| Formula | System | Method | Remark | Result |
|---|---|---|---|---|
| H₂O₂* dissociation to OOH* and H* on the Mo(110) surface with 2.3 preadsorbed EtCp ligands per nm² | 1.75 nm² surface supercell | harmonic transition-state theory on RPBE//rev-vdW-DF2 | an adsorbed state may be short-lived; only an estimate, as no saddle converged; may be too fast, as any rise to the separated fragments isn't counted | log10 of the forward rate constant in s⁻¹ (200 °C) 11.1; log10 of the forward rate constant in s⁻¹ (300 °C) 11.4; log10 of the forward rate constant in s⁻¹ (400 °C) 11.6 |
| reaction Ir(C2H4)2(acac)* + O* → Ir(CH3C(O)CC(CH3)O)(C2H4)2* + OH* on Ir(111) precovered with 7.4 O per nm² | 1.61 nm² cell, acac: acetylacetonate | harmonic transition-state theory on rev-vdW-DF2 | this method missed its lab check on clean surfaces' barriers; may be too fast, as any rise to the separated fragments isn't counted | log10 of the forward rate constant in s⁻¹ (200 °C, per site at unit coverages) 0.1; log10 of the forward rate constant in s⁻¹ (300 °C, per site at unit coverages) 2.4; log10 of the forward rate constant in s⁻¹ (400 °C, per site at unit coverages) 4.0 |